DFT results

Rh(001) on top of A-type sesquioxide-type La<sub>2</sub>O<sub>3</sub>(0001); r²SCAN+rVV10 (remark: this method failed a lab check: a work of adhesion's change between two substrates); interface separation energy 1.63 J/m²; work of adhesion (capped at twice the metal surface energy) 1.63 J/m²; contact angle θ 118 deg
Fe<sub>2</sub>Co<sub>3</sub> (I4/mmm, no. 139); r²SCAN; modulus of rigidity (G) 122 GPa; Young's modulus (Y) 304 GPa